{"formula": "GdRuSi", "sg": "P4/nmm", "case": "(100) slab, film thickness 4.2 Å", "xc": "v2-sregTM", "magnetic moment per atom [Bohr magnetons per atom]": 2.4}
{"formula": "FeHf3Mn2", "sg": "P4/mmm", "case": "(101) slab, film thickness 11.8 Å", "xc": "vdW-DF2", "magnetic moment per atom [Bohr magnetons per atom]": 0.3}
{"formula": "InTi3", "sg": "Fm-3m", "xc": "r²SCAN-L", "magnetic moment per atom [Bohr magnetons per atom]": 0.6}
{"formula": "FeGa2Ni5", "sg": "I4/mmm", "xc": "DFT-HSE06", "magnetic moment per atom [Bohr magnetons per atom]": 0.7}